First-principles data

crystal & space group & case & functional & remark & result \\
\hline
PdAu3Cu2In3 & P-62m & neutral Au-on-In antisite, 27-atom cell & PBEsol & - & near-Fermi-level density of states (DOS, window half-width ≈ 0.4 eV) 0.320 states/eV per atom \\
TiTaCo2Al4 & Pmm2 & - & PBEsol & - & near-Fermi-level density of states (DOS, window half-width ≈ 0.4 eV) 0.537 states/eV per atom \\
V$_{3}$WRu$_{2}$ & Cmmm & - & r2SCAN & - & near-Fermi-level density of states (DOS, window half-width ≈ 0.4 eV) 0.912 states/eV per atom \\
FeGa$_{5}$ & I4/mcm & Al$_\text{Fe}$ center, 1 of 8 replaced & r2SCAN+rVV10 & - & near-Fermi-level density of states (DOS, window half-width ≈ 0.4 eV) 0.393 states/eV per atom; spin polarisation near the Fermi level -35.63 %; maximum site-projected spin moment 1.905 μB \\
CsMnVCl$_{6}$ & P312 & O$_\text{i}^{×}$ center, 27 atoms per supercell & r2SCAN & doubtful & near-Fermi-level density of states (DOS, window half-width ≈ 0.4 eV) 0.452 states/eV per atom; net spin magnetization integrated over the cell 21 μB \\
HfTiNbSi$_{6}$ & Cm & v$_\text{Si}^{×}$ center (next to 4 Hf, 4 Si and 1 Ti), 36 atoms per supercell & LDA & - & near-Fermi-level density of states (DOS, window half-width ≈ 0.4 eV) 0.609 states/eV per atom \\
delta-chromium & - & Lu$_\text{Cr}$ center (14-fold site), with 12.5% lutetium & HISS & - & near-Fermi-level density of states (DOS, window half-width ≈ 0.4 eV) 0.631 states/eV per atom \\
AlSi2O6 & C222 & Ge substituting for Al, 1 in 4 & r2SCAN+SOC & - & near-Fermi-level density of states (DOS, window half-width ≈ 0.4 eV) 0.553 states/eV per atom \\
La$_{3}$AuAl$_{3}$Si$_{2}$ & P-62m & - & vdW-DF-cx & - & near-Fermi-level density of states (DOS, window half-width ≈ 0.4 eV) 0.479 states/eV per atom \\
InGaSe2 & P4/mmm & - & optB88-vdW & - & near-Fermi-level density of states (DOS, window half-width ≈ 0.4 eV) 0.402 states/eV per atom \\
V7Rh & I4/mmm & Zr substituting for V (next to 1 Rh and 13 V), 1 in 28 & PBEsol & - & near-Fermi-level density of states (DOS, window half-width ≈ 0.4 eV) 1.022 states/eV per atom \\
Rh$_{2}$Sb & Pnma & - & PBEsol & - & near-Fermi-level density of states (DOS, window half-width ≈ 0.4 eV) 0.650 states/eV per atom \\
Y4Ni3Bi8 & P-4m2 & neutral Ni interstitial, 30-atom cell & r2SCAN & - & near-Fermi-level density of states (DOS, window half-width ≈ 0.4 eV) 0.547 states/eV per atom \\
Ca$_{3}$Cu$_{8}$Ga$_{3}$ & P-1 & v$_\text{Ca}^{×}$ center (4-fold site), 28 atoms per supercell & HSE06 & - & near-Fermi-level density of states (DOS, window half-width ≈ 0.4 eV) 0.336 states/eV per atom \\
Mg14InBi & P-6m2 & Ag substituting for Mg (next to 1 Bi, 1 In and 10 Mg), 1 in 42 & optB88-vdW & doubtful & near-Fermi-level density of states (DOS, window half-width ≈ 0.4 eV) 0.415 states/eV per atom \\
MgAu5Cu4 & P4/mmm & neutral Mg vacancy, 40-atom cell & r2SCAN & - & near-Fermi-level density of states (DOS, window half-width ≈ 0.4 eV) 0.284 states/eV per atom \\
Ir$_{3}$NiSi$_{2}$ & Pmc2$_{1}$ & Ga$_\text{Si}$ center (next to 9 Ir and 1 Ni), 1 of 8 replaced & r2SCAN+rVV10+SOC & - & near-Fermi-level density of states (DOS, window half-width ≈ 0.4 eV) 0.557 states/eV per atom \\
SnZrNb2S8 & P2/m & - & HSE06+D3(BJ) & - & near-Fermi-level density of states (DOS, window half-width ≈ 0.4 eV) 0.340 states/eV per atom \\
WZnAl$_{2}$ & I4/mmm & Ga$_\text{Al}$ center, 1 of 18 replaced & LDA & - & near-Fermi-level density of states (DOS, window half-width ≈ 0.4 eV) 0.110 states/eV per atom \\
ZnC & P-3m1 & B$_\text{C}$ center, 1 of 18 replaced & r2SCAN+D3(BJ) & - & near-Fermi-level density of states (DOS, window half-width ≈ 0.4 eV) 0.138 states/eV per atom \\
NbCo$_{4}$Al & F-43m & Ta$_\text{Nb}$ center, 1 of 4 replaced & PBEsol & - & near-Fermi-level density of states (DOS, window half-width ≈ 0.4 eV) 1.232 states/eV per atom; spin polarisation near the Fermi level -13.59 %; maximum site-projected spin moment 0.303 μB \\
CoNi$_{3}$Cu$_{2}$Al$_{6}$ & Amm2 & Cu$_\text{Ni}^{×}$ center (site 1 of 3), 24 atoms per supercell & LDA & - & near-Fermi-level density of states (DOS, window half-width ≈ 0.4 eV) 0.367 states/eV per atom \\
Ta$_{3}$Nb$_{4}$ & I4/mmm & - & BEEF-vdW & - & near-Fermi-level density of states (DOS, window half-width ≈ 0.4 eV) 1.433 states/eV per atom \\
MoCoCa$_{2}$O$_{6}$ & I4/m, no. 87 & - & LDA & - & near-Fermi-level density of states (DOS, window half-width ≈ 0.4 eV) 0.358 states/eV per atom; spin polarisation near the Fermi level -74.32 %; maximum site-projected spin moment 2.485 μB \\